Computed values

[Pd(C2H3O2)(OH)(H2O)2] in water, square planar, singlet, ligand bound by 1 carboxyl O; ligand, in any protonation state: acetate / B3LYP-D4/C-PCM with no outer waters / bond length r(Pd–O) to the ligand's carboxyl group: 2.018 angstrom / Pd–O distance to the hydroxido ligand: 1.966 angstrom / shortest bond distance between palladium and an aqua ligand: 2.091 angstrom / maximum Pd–O distance to coordinated water: 2.096 angstrom
aqueous [Pd(C2H3O2)2(H2O)2], square planar, singlet, ligand bound by 2 carboxyl O; ligand, in any protonation state: acetate / B3LYP-D4/C-PCM with no outer waters / bond length r(Pd–O) to the ligand's carboxyl group: 2.021 angstrom / distance between palladium and the coordinated water oxygen: 2.050 angstrom